Computed values

Cs1 K1 O3 Sn1 (C2/c) was studied in r²SCAN, where its m$_h$* along c equals 0.98 m0, its hole effective mass perpendicular to the bc plane equals 40 m0 and its m$_h$* along b equals 42 m0.

(H$_3$O)HSO$_4$ (oxonium hydrogen sulfate) (P2$_1$2$_1$2$_1$) was studied in r2SCAN+rVV10, where its m$_h$* along c equals 7.9 m0 and its m$_h$* (∥ a) equals 14 m0.

C$_{18}$H$_{15}$CrNO$_3$ (P$\bar{1}$) was studied in r2SCAN+rVV10, where its hole mass 9° off [101] equals 29 m0.

B12 H12 Np1 (P1) was studied in r²SCAN, where its m$_h$* (∥ a) equals 42 m0.